Calculated properties

## gas-phase dissociative ionization e⁻ + AsMe2(iPr) → AsMe2⁺ + iPr + 2 e⁻
ωB97M-V//ωB97X-D3(BJ) results
remark: not checked against measurements
thermochemical threshold at 0 K: 10.29 eV

## the gas-phase dissociative ionization e⁻ + CH2FCH2F → CH2FCH2 + F⁺ + 2 e⁻, parent molecule: 1,2-difluoroethane
B2GP-PLYP-D3(BJ)//ωB97X-D3(BJ) results
remark: this method's mean absolute error is over its lab check's limit
thermochemical threshold at 0 K: 22.05 eV